Relaxed structures from a DFT study of an O vacancy holding one H in amorphous In-Sn-Zn oxide (In:Sn:Zn = 3:1:2)

They can include metastable forms and reference structures, such as a clean host or a free molecule. Learned potentials proposed many of the starting structures, and made any amorphous part.

A periodic cell (HIn30O84Sn10Zn20, charge +1), relaxed in HSE06:
145
Lattice="12.2868 0 0 0 12.2868 0 0 0 12.2868" pbc="T T T"
O 3.77 3.667 0.014
O 8.609 0.996 0.235
In 8.021 4.312 0.247
In 6.951 7.466 0.233
O 10.821 8.404 0.178
Zn 6.597 1.182 0.315
O 4.78 0.111 0.359
O 3.349 9.691 0.363
In 2.073 11.353 0.583
O 1.992 1.277 0.654
O 6.431 3.051 0.951
Zn 5.09 10.468 1.013
Zn 3.868 1.952 1.129
Zn 4.931 4.84 1.087
O 5.489 8.444 1.231
O 11.263 5.697 1.289
O 8.273 6.162 1.31
Sn 3.532 7.804 1.285
O 1.415 7.77 1.42
Zn 11.216 10.143 1.37
Zn 9.979 7.171 1.602
O 9.649 11.22 1.693
O 11.189 1.953 1.885
Zn 0.863 2.082 2.032
Sn 10.737 3.897 2.142
O 3.797 6.029 2.153
Zn 0.719 6.039 2.333
In 9.382 0.987 2.371
O 8.723 3.399 2.37
O 0.567 4.053 2.488
In 7.794 10.338 2.513
O 8.442 8.386 2.599
O 1.478 10.985 2.563
O 7.249 0.975 2.774
O 4.737 2.064 2.971
Sn 6.722 2.975 2.991
O 11.544 9.231 3.028
O 5.737 10.62 3.009
O 6.089 4.893 3.057
O 3.273 8.631 3.107
Sn 1.272 8.986 3.311
In 7.633 6.432 3.414
O 9.858 6.622 3.837
In 5.676 0.211 3.921
O 1.555 1.763 3.899
O 0.892 7.107 3.95
Zn 4.92 9.057 3.986
O 10.831 3.897 4.209
In 4.314 5.774 4.191
In 9.873 8.677 4.255
O 9.821 0.904 4.435
O 2.834 4.259 4.364
In 1.622 12.021 4.412
O 5.879 7.323 4.471
O 8.59 10.522 4.469
In 0.741 3.703 4.606
O 3.762 0.265 4.814
In 3.535 2.407 4.795
O 6.512 2.709 5.019
O 1.731 9.948 5.042
O 7.943 5.469 5.34
Zn 10.339 2.4 5.439
In 10.165 5.427 5.551
In 10.093 11.57 5.644
Zn 1.182 6.663 5.768
O 4.647 9.643 5.814
O 12.219 11.839 5.769
O 8.33 8.291 5.922
O 6.238 11.972 5.93
O 3.196 6.447 5.984
O 10.954 9.437 5.971
O 0.123 5.105 6.114
In 7.209 10.124 6.169
O 12.213 2.519 6.355
O 5.46 5.196 6.448
Sn 7.179 3.973 6.455
In 6.747 7.025 6.513
O 9.263 3.576 6.725
In 3.92 11.447 6.657
In 0.576 9.935 6.788
O 2.191 0.549 6.867
O 3.49 3.22 6.891
In 3.404 8.352 6.929
Zn 6.147 1.065 7.225
O 1.163 7.955 7.233
O 10.194 6.473 7.34
O 8.935 10.801 7.283
Sn 0.273 0.763 7.405
O 10.495 0.804 7.505
In 9.853 8.528 7.486
Sn 3.739 5.15 7.605
O 6.317 8.893 7.675
O 2.664 10.157 7.733
O 6.839 2.634 7.888
In 0.373 3.997 7.931
Zn 3.115 1.8 8.135
O 7.38 5.668 8.1
O 4.667 0.307 8.27
Zn 9.961 2.577 8.309
O 4.037 7.107 8.479
O 0.13 11.297 8.593
O 1.976 5.097 8.67
O 0.868 2.07 8.857
In 9.302 5.479 8.939
In 9.453 11.9 8.943
Zn 0.653 7.489 9.042
O 8.566 8.487 9.118
O 10.94 4.13 9.169
O 11.256 8.561 9.226
Zn 1.853 10.6 9.42
O 4.484 4.592 9.54
Sn 6.779 9.284 9.587
O 9.173 1.532 9.755
Zn 7.447 2.447 9.752
O 7.49 11.279 9.789
H 6.826 11.982 9.796
In 6.249 5.599 9.923
O 3.229 1.909 10.104
O 1.831 8.796 10.155
O 4.995 10.135 10.162
O 7.901 4.248 10.346
In 3.885 8.287 10.302
O 6.01 7.635 10.439
In 4.397 12.27 10.441
O 9.984 10.743 10.645
O 6.015 1.501 10.653
Zn 4.722 2.996 10.744
O 9.807 6.41 10.73
Sn 9.864 8.464 10.68
Zn 11.852 11.374 10.691
O 0.598 6.432 10.795
O 2.258 11.919 10.77
Sn 1.368 1.769 10.902
In 2.495 5.082 10.873
O 11.857 0.956 11.17
O 0.942 3.719 11.288
In 11.415 5.024 11.33
Zn 10.148 1.828 11.561
O 8.045 9.012 11.572
O 3.364 6.839 11.719
In 0.662 8.291 11.86
O 6.231 5.539 12.055
In 8.434 11.176 12.123
O 0.29 10.395 12.232
O 10.093 3.686 12.283

A periodic cell (HIn30O84Sn10Zn20, charge +1), relaxed in r2SCAN:
145
Lattice="12.2868 0 0 0 12.2868 0 0 0 12.2868" pbc="T T T"
O 10.104 3.646 0.006
O 3.751 3.711 0.046
O 8.591 1.011 0.221
In 8.036 4.27 0.22
In 7.128 7.413 0.197
O 10.851 8.391 0.223
Zn 6.596 1.226 0.337
O 4.811 0.172 0.38
O 3.516 9.636 0.402
In 2.104 11.335 0.558
O 2.022 1.272 0.674
O 6.41 3.088 0.973
Zn 4.959 4.846 1.111
Zn 5.025 10.65 1.122
Zn 3.863 1.996 1.15
O 11.306 5.678 1.275
O 8.358 6.083 1.332
Sn 3.46 7.739 1.306
Zn 11.183 10.146 1.317
O 1.382 7.775 1.421
O 5.586 8.157 1.437
Zn 10.043 7.15 1.636
O 9.572 11.195 1.603
O 11.212 1.908 1.882
Zn 0.884 2.061 2.035
Sn 10.756 3.868 2.132
O 3.745 5.973 2.18
Zn 0.735 6.003 2.345
In 9.374 0.981 2.36
O 8.737 3.324 2.383
H 5.816 7.922 2.356
O 0.588 4.025 2.487
In 7.813 10.341 2.513
O 1.53 10.967 2.547
O 8.4 8.358 2.582
O 7.223 0.934 2.715
O 4.731 2.085 2.988
Sn 6.728 2.971 3.006
O 11.513 9.295 3.022
O 5.719 10.591 2.988
O 6.098 4.904 3.067
O 3.262 8.608 3.117
Sn 1.236 8.99 3.316
In 7.695 6.383 3.42
O 9.909 6.625 3.819
In 5.683 0.224 3.933
O 1.544 1.756 3.91
O 0.854 7.1 3.948
Zn 4.822 9.117 4.063
O 10.829 3.891 4.208
In 4.325 5.752 4.227
In 9.869 8.684 4.269
O 9.789 0.894 4.439
O 2.816 4.26 4.392
O 5.872 7.372 4.379
In 1.61 12.011 4.419
O 8.589 10.525 4.465
In 0.729 3.69 4.623
O 3.755 0.234 4.785
In 3.515 2.394 4.826
O 6.54 2.677 5.032
O 1.733 9.929 5.055
O 7.969 5.466 5.34
Zn 10.31 2.396 5.429
In 10.202 5.436 5.571
In 10.073 11.576 5.695
Zn 1.19 6.676 5.768
O 12.212 11.832 5.78
O 8.33 8.273 5.904
O 4.682 9.679 5.856
O 6.246 11.988 5.932
O 3.197 6.482 5.99
O 10.947 9.434 5.999
O 0.122 5.121 6.124
In 7.162 10.1 6.137
O 12.165 2.519 6.374
O 5.446 5.199 6.377
Sn 7.193 3.969 6.47
In 6.738 7.022 6.499
O 9.28 3.571 6.734
In 3.909 11.493 6.67
O 2.189 0.6 6.837
In 0.573 9.926 6.826
O 3.473 3.235 6.911
In 3.425 8.366 6.979
Zn 6.199 1.054 7.249
O 1.186 7.942 7.25
O 8.87 10.744 7.301
Sn 0.256 0.76 7.421
O 10.188 6.479 7.37
O 10.451 0.747 7.531
In 9.821 8.541 7.523
Sn 3.735 5.161 7.611
O 6.314 8.863 7.673
O 2.669 10.177 7.733
O 6.841 2.639 7.914
In 0.363 4.005 7.952
O 7.352 5.655 8.08
Zn 3.109 1.822 8.161
O 4.666 0.375 8.25
Zn 9.962 2.563 8.312
O 4.112 7.097 8.503
O 0.202 11.294 8.61
O 1.956 5.151 8.674
O 0.867 2.072 8.869
In 9.284 5.489 8.974
Zn 0.676 7.438 9.04
In 9.251 11.901 8.973
O 10.931 4.128 9.198
O 8.542 8.43 9.184
O 11.287 8.536 9.246
Zn 1.94 10.618 9.452
O 4.467 4.62 9.56
Sn 6.776 9.394 9.56
O 9.183 1.563 9.787
Zn 7.448 2.449 9.774
In 6.229 5.662 9.921
O 7.429 11.274 9.959
O 3.245 1.95 10.11
O 4.916 10.153 10.07
O 1.853 8.793 10.153
O 7.901 4.276 10.33
In 3.909 8.301 10.33
In 4.575 0.005 10.394
O 6.066 7.726 10.52
O 10.036 10.723 10.611
Zn 11.879 11.36 10.604
O 6.005 1.627 10.72
Sn 9.885 8.485 10.71
Zn 4.712 3.053 10.777
O 0.619 6.417 10.799
O 9.79 6.414 10.792
O 2.369 11.918 10.791
Sn 1.397 1.753 10.918
In 2.493 5.07 10.892
O 11.885 0.919 11.191
O 0.932 3.704 11.309
In 11.42 5.006 11.332
Zn 10.19 1.802 11.56
O 3.399 6.833 11.742
In 0.641 8.29 11.832
O 8.15 9.06 11.755
In 8.416 11.232 11.964
O 6.247 5.549 12.062
O 0.305 10.402 12.209

A periodic cell (HIn30O84Sn10Zn20, charge +1), relaxed in HSE06:
145
Lattice="12.2868 0 0 0 12.2868 0 0 0 12.2868" pbc="T T T"
O 3.746 3.725 0.023
O 10.106 3.655 0.003
O 8.583 0.976 0.23
In 8.042 4.286 0.231
In 7.094 7.412 0.188
O 10.879 8.388 0.193
Zn 6.601 1.251 0.297
O 4.788 0.216 0.359
O 3.589 9.672 0.453
In 2.15 11.326 0.569
O 2.002 1.276 0.668
O 6.423 3.101 0.97
Zn 3.861 1.99 1.129
Zn 4.951 4.86 1.089
Zn 5.195 10.686 1.064
O 11.282 5.673 1.294
O 8.336 6.105 1.323
Sn 3.473 7.771 1.314
Zn 11.197 10.153 1.321
O 1.403 7.794 1.42
O 5.596 8.104 1.482
Zn 10.022 7.167 1.602
O 9.598 11.194 1.63
O 11.178 1.92 1.902
Zn 0.856 2.056 2.036
Sn 10.736 3.871 2.146
O 3.761 5.999 2.172
In 9.369 0.944 2.363
O 8.726 3.388 2.379
Zn 0.704 6.018 2.362
H 5.801 7.829 2.393
O 0.562 4.027 2.503
In 7.806 10.31 2.485
O 8.439 8.348 2.61
O 1.547 10.978 2.557
O 7.24 0.984 2.769
O 4.737 2.091 2.985
Sn 6.727 2.985 3
O 11.532 9.278 3.02
O 5.724 10.612 3.037
O 6.105 4.911 3.072
O 3.254 8.596 3.135
Sn 1.246 9.003 3.318
In 7.712 6.378 3.425
In 5.694 0.232 3.945
O 1.544 1.756 3.912
O 9.904 6.621 3.859
O 0.867 7.119 3.951
Zn 4.816 9.143 4.066
O 10.825 3.89 4.217
In 4.321 5.765 4.21
In 9.883 8.684 4.267
O 9.8 0.882 4.441
O 2.819 4.264 4.387
O 5.875 7.364 4.377
In 1.612 12.022 4.431
O 8.596 10.516 4.452
In 0.726 3.679 4.623
O 3.768 0.268 4.813
In 3.526 2.409 4.803
O 6.533 2.713 5.022
O 1.708 9.952 5.049
O 7.96 5.467 5.35
Zn 10.31 2.391 5.427
In 10.194 5.422 5.579
In 10.072 11.574 5.695
Zn 1.191 6.66 5.766
O 12.201 11.832 5.786
O 8.336 8.279 5.907
O 4.626 9.669 5.87
O 6.254 11.974 5.933
O 3.204 6.467 5.996
O 10.938 9.436 6.008
O 0.133 5.097 6.124
In 7.2 10.113 6.13
O 12.165 2.506 6.382
O 5.462 5.213 6.415
Sn 7.189 3.972 6.465
In 6.754 7.021 6.489
O 9.266 3.567 6.731
In 3.887 11.479 6.673
O 2.164 0.575 6.84
In 0.565 9.933 6.82
O 3.493 3.235 6.898
In 3.393 8.359 6.975
O 1.171 7.947 7.24
Zn 6.171 1.047 7.252
O 8.876 10.77 7.299
Sn 0.244 0.746 7.43
O 10.187 6.473 7.362
In 9.819 8.527 7.517
O 10.457 0.731 7.555
Sn 3.743 5.157 7.609
O 6.331 8.866 7.637
O 2.643 10.169 7.731
O 6.844 2.636 7.891
In 0.373 3.987 7.949
Zn 3.085 1.82 8.141
O 7.376 5.669 8.089
O 4.642 0.36 8.244
Zn 9.967 2.543 8.308
O 4.071 7.11 8.498
O 0.195 11.291 8.619
O 1.977 5.104 8.674
O 0.865 2.059 8.865
In 9.302 5.477 8.964
Zn 0.663 7.479 9.047
In 9.249 11.878 9.003
O 10.938 4.119 9.175
O 8.547 8.455 9.172
O 11.268 8.547 9.235
O 4.493 4.64 9.539
Sn 6.763 9.38 9.521
Zn 1.925 10.62 9.455
O 9.164 1.546 9.777
Zn 7.444 2.457 9.756
In 6.255 5.655 9.911
O 4.91 10.14 10.045
O 7.43 11.227 9.953
O 3.223 1.944 10.1
O 1.855 8.796 10.173
O 7.908 4.277 10.338
In 3.91 8.293 10.313
In 4.557 0.005 10.388
O 6.068 7.723 10.488
O 5.987 1.631 10.687
Zn 4.688 3.056 10.745
Sn 9.887 8.48 10.7
O 10.009 10.726 10.651
Zn 11.854 11.367 10.653
O 0.623 6.417 10.803
O 9.83 6.409 10.754
O 2.383 11.911 10.802
Sn 1.392 1.758 10.92
In 2.487 5.087 10.889
O 11.885 0.939 11.186
O 0.939 3.711 11.293
In 11.424 5.003 11.332
Zn 10.158 1.79 11.566
O 3.395 6.858 11.746
In 0.653 8.289 11.843
O 8.196 8.977 11.762
O 6.252 5.554 12.041
In 8.322 11.171 12.015
O 0.342 10.402 12.224
